* C₁₂Cl₈AuN₅O₃ (#5): rVV10 volume 17.8 Å³/atom
* Fe₅Co₂Pd (#119): DFT-r2SCAN (remark: doubtful: the cells may differ in a second way, such as a distortion that only some of them made, so their differences needn't come from the stated change) density of states within about 0.2 eV of the Fermi level 0.677 states/eV per atom, spin polarisation near the Fermi level -64.47 %, largest spin moment on one atom 2.945 μB
* gamma-indium monoselenide, (10-10)-plane biaxial strain: -1.2%: HSE06+D3 volume 29.5 Å³/atom
* Rb₂SnSe₂O₈ (#166): evGW0@r2SCAN calculated smallest direct gap 5.979 eV
* RuPt₂Ni₂Co₅ (#99): DFT-PBEsol volume 11.9 Å³/atom
* Rb₄Te₃Se (#6), (001)-plane biaxial strain: -3%: DFT-r2SCAN volume 37.4 Å³/atom
* Ta₂MoS₅Se (#8): HSE06+D3(BJ) formation energy -1.14 eV/atom
* MoRu₁₂ (#204), (001)-plane biaxial strain: +1.5%: DFT-HSE06 calculated band gap 0.00 eV
* CaAg₄P₂ (#166): PBEsol+D3(BJ) density of states within about 0.2 eV of the Fermi level 0.112 states/eV per atom
* Li₁₀Zn₄O₉ (#137), (001)-plane biaxial strain: +0.5%: DFT-r2SCAN hole mass (harmonic mean over directions) 1.938 m_e, energy relative to the unstrained cell 0.288 meV/atom, mean in-plane stress, positive in tension 0.979 GPa
* MnAlB (#12), (001)-plane biaxial strain: +2.4%: r2SCAN+rVV10 (remark: doubtful: the gap is so narrow that the bands may be crossed or inverted) calculated band gap 0.07 eV
* Sc₂FeRu₃C₂P₂ (#8), (100)-plane biaxial strain: +0.8%: DFT-r2SCAN longest distance from Sc to its first shell of neighbours 2.564 Å, strain normal to the (100) plane -0.796 %
* CsHgInCl6 (P312): TASK (remark: doubtful) hole mass (harmonic mean over directions) 5.558 m_e
* Rb₃K₂LiAs₂ (#166): WC mean electron effective mass 0.12 m_e
* Ag₃BiO₄ (#39): HISS+SOC (remark: doubtful) calculated band gap 0.64 eV
* LaPtIn₄Ga₂ (#123): SCAN+rVV10 density of states within about 0.2 eV of the Fermi level 0.271 states/eV per atom